Calculated properties

compound & system & functional & vibrational frequency of N in the fixed host (lowest of three modes) [cm⁻¹] & vibrational frequency of N in the fixed host (middle of three modes) [cm⁻¹] & vibrational frequency of N in the fixed host (highest of three modes) [cm⁻¹] \\
\hline
atomic nitrogen incorporated interstitially just below the (110)-oriented Mo surface & the most weakly bound atom of an adsorbed layer of 10.7 N atoms/nm² (6 per cell), with the others left on the surface, most stable site up to 2.15 Å deep & rev-vdW-DF2 & 462 & 478 & 695 \\